DFT results

Crystal, System, Functional, Remark, Impurity segregation energy with respect to the substitutional position in bulk Si (negative = attractive) [eV]
As substituting for Si at the Σ13 (510)[001] symmetric tilt grain boundary in diamond-cubic Si, "substituting for Si 2.0 Å from the boundary plane, charge +1, one solute atom per 1.51 nm²", r2SCAN, not checked against measurements; no finite-size charge correction, -0.04